Computed values

With B3LYP-D4/C-PCM, we obtain for the second transition state in the aqueous cleavage of the Si-O bond of Si(NHSiH3)2(OH)-OSiH3 (a cluster model of silicon oxynitride) by water (3 further explicit waters, in pure water, associative path; at this point: Si-O breaks and H transfer) a distance between the central Si and the leaving O of 1.943 Å and a magnitude of the imaginary wavenumber of 433 cm-1.
Calculations on the second transition state in the aqueous cleavage of the Si-O bond of SiF3-OSi(OH)F2 (a cluster model of SiO2) by water (3 further explicit waters, in pure water, associative path; at this point: H transfer) with B3LYP-D4/C-PCM yield a distance between the central Si and the leaving O of 1.664 Å and a magnitude of the imaginary wavenumber of 511 cm-1.
Calculations on the gas-phase reaction SiHCl3 + CH3OH → SiCl3OCH3 + H2 with ωB97X-D3(BJ) yield a d(Si–O) of the new bond in the first product of 1.61 Å, a Mayer bond order (MBO) of the newly formed Si–O bond in the first product of 1.29, a Hirshfeld partial charge on the Si atom of the first product of 0.40 e, a second-product H–H separation for the newly formed bond of 0.76 Å and a MBO of the newly formed H–H bond in the second product of 1.00.
With B3LYP-D4/C-PCM, we obtain for the first intermediate in the aqueous cleavage of the Si-O bond of Si(OH)3-OH by HF with HCl (3 further explicit waters, etchant at 1 mol/L, its parts already together, associative path; at this point: adduct) a distance between the central Si and the leaving O of 1.681 Å, a silicon–fluorine distance in the new bond of 1.731 Å and a ∠(new bond, bond to LG) of 90 deg.